First-principles data

* LaCrO3(100) grown on RbAu(110): r2SCAN+rVV10 work of separation 1.03 J/m², shortest distance across 2.78 Å, interface dipole 1.43 eV
* Pm-3m Ti3AlC(100) on F-43m AlSb(110): r2SCAN+rVV10 (remark: this method failed a lab check: work of separation) work of separation 1.94 J/m²
* Mo(110) deposited on C-terminated tungsten carbide-type MoC(0001): r2SCAN+rVV10 work of separation 8.34 J/m², work of adhesion (at most twice the metal's surface energy) 6.74 J/m², contact angle 0 degrees, spacing 1.39 Å
* Pnma Sb2Se3(100) on F-43m ScAuSn(110): r2SCAN+rVV10 work of separation 1.31 J/m², shortest distance across 2.63 Å, interface dipole 0.24 eV
* La(001) on Ti-ended Ti5Si3(10−11) (Mn5Si3 structure): r2SCAN+rVV10 work of separation 2.58 J/m², work of adhesion (at most twice the metal's surface energy) 1.68 J/m², contact angle 0 degrees, spacing 1.88 Å
* Fd-3m LaRh2(100) on I4/mmm Gd2BiO2(001): r2SCAN+rVV10 work of separation 2.65 J/m², shortest distance across 2.70 Å, contact potential -1.71 eV
* Cd(0001) on NiGe(210) (MnP structure): r2SCAN+rVV10 work of separation 1.60 J/m², work of adhesion (at most twice the metal's surface energy) 0.92 J/m², contact angle 0 degrees, spacing 1.87 Å
* GaP(100) grown on BaTe3(001): r2SCAN+rVV10 work of separation 1.63 J/m², shortest distance across 2.47 Å, interface dipole 0.63 eV
* Pd3S(110) grown on TaRu(101): r2SCAN+rVV10 work of separation 3.65 J/m², shortest distance across 2.29 Å, contact potential 0.37 eV
* Bi(0001) deposited on CuAl2-type Mo2B(101): r2SCAN+rVV10 work of separation 2.13 J/m², contact angle 0 degrees, spacing 1.68 Å
* TiAl(101) deposited on Ca-terminated orthorhombic perovskite-type CaTiO3(010): r2SCAN+rVV10 (remark: this method failed a lab check: a work of adhesion's change between two substrates) work of separation 1.37 J/m², work of adhesion (at most twice the metal's surface energy) 1.37 J/m², contact angle 109 degrees
* Ga(010) deposited on calcium hexaboride-type YB6(111): r2SCAN+rVV10 work of separation 1.36 J/m², work of adhesion (at most twice the metal's surface energy) 1.36 J/m², contact angle 88 degrees, spacing 1.82 Å